First-principles data

Within harmonic transition-state theory on RPBE//rev-vdW-DF2, the surface reaction Si2H6_ads → SiH3SiH2_ads + H_ads on Ru(10-15) with 8.9 × 10¹⁴ cm⁻² of preadsorbed O (slab area 1.35 × 10⁻¹⁴ cm² per cell) (remark: the layer rearranges into a higher form than its reference, and a lower one may exist; an adsorbate has partly split; an adsorbed state may be short-lived; the search may have missed a lower arrangement of the layer; the barrier may be too low, as DFT didn't follow the whole path) is found to have a log10 of the backward rate constant in site⁻¹ s⁻¹ at 300 °C and unit coverages of 7.6.